{"formula": "Al9Cu5Fe15", "sg": "Cmmm, no. 65", "xc": "r2SCAN meta-GGA", "total magnetic moment per atom [μB per atom]": 0.97}